Simulation summary

[HSE06] hafnium oxide (Pca2_1), Al–N complex (Al_{Hf}–N_{O}), lowest-energy configuration for each charge state (remark: the supercell may bias an open shell's anisotropy; not checked against measurements): change in formation energy at a hydrostatic volume change of -1.5% (charge +1, Fermi level at the valence band top) = 22 meV, change in formation energy at a hydrostatic volume change of +1.5% (charge +1, Fermi level at the valence band top) = -41 meV, change in formation energy at -2% biaxial strain in the (001) plane (charge +1, Fermi level at the valence band top) = -23 meV, change in formation energy at +2% biaxial strain in the (001) plane (charge +1, Fermi level at the valence band top) = -82 meV, change in formation energy at -1% strain under uniaxial stress along [100] (charge +1, Fermi level at the valence band top) = -5 meV, change in formation energy at +1% strain under uniaxial stress along [100] (charge +1, Fermi level at the valence band top) = -8 meV